Simulation summary

## Sr2MgPd4Sb3 (P-4m2), +2.4% biaxial strain in the (100) plane
r2SCAN results
remark: doubtful
strain energy per atom: 11.58 meV/atom

## Pd2FeCo (Imm2), on the lattice of Mn2FeCo
LDA results
element-resolved orbital moment for the most magnetic element: 0.043 Bohr magnetons

## Ba3BiAs4 (Immm, orthorhombic), uniaxially strained by +2.25% along [001]
HISS results
computed bandgap energy: 0.00 eV

## Ti10TaNb (C2/m), +2.4% biaxial strain in the (001) plane
HSE06 results
D(E) averaged from about 0.4 eV below to about 0.4 eV above E_F: 1.069 states/eV per atom
strain energy per atom: 6.401 meV/atom
mean in-plane stress (negative in compression): 2.402 GPa

## Nb3Pd4Si4 (Immm, orthorhombic)
MS-PBEl results
computed bandgap energy: 0.00 eV

## Pb2Mg2S3Se (R3m, rhombohedral)
MACE-MPA-0+D3(BJ) (machine-learned potential) results
modulus of rigidity (Hill average): 33.22 GPa
Young's modulus (Voigt–Reuss–Hill average): 84.67 GPa
second-order elastic constant C11: 97.62 GPa
second-order elastic constant C12: 38.22 GPa
second-order elastic constant C13: 45.01 GPa
second-order elastic constant C33: 114.0 GPa

## Y2Pt2In (P4/mbm, tetragonal), +3% biaxial strain in (001), no Poisson relaxation
SevenNet-l3i5 (machine-learned potential) results
strain energy per atom: 24.25 meV/atom
mean in-plane stress (negative in compression): 5.379 GPa

## Cr4Al11 (P-1)
rSCAN results
computed bandgap energy: 0.00 eV

## VNi2Te6 (C2/m, monoclinic), under 3 GPa
HSE12s results
net magnetization: 0.26 μB per atom

## RbNaGeF6 (P312, trigonal)
PBEsol results
theoretical density: 3.140 g cm⁻³
mean NN distance: 1.983 Å
a-axis lattice constant: 5.632 Å
length of lattice vector c: 5.680 Å
average of the 6 shortest interatomic distances from the Na site: 2.303 Å

## In4B3P7 (Imm2, orthorhombic), under 6 GPa
r2SCAN results
a-axis lattice constant: 3.577 Å
unit-cell parameter b: 25.21 Å
length of lattice vector c: 5.480 Å
theoretical density: 4.761 g cm⁻³
mean NN distance: 2.133 Å
shortest P–neighbor distance in the first coordination shell: 1.959 Å

## Sc3Hf3MnTeSe (P-6, hexagonal), FM state
r2SCAN results
D(E) averaged from about 0.4 eV below to about 0.4 eV above E_F: 0.730 states/eV per atom
near-E_F spin polarization: -4.05 %
largest on-site spin moment: 1.981 Bohr magnetons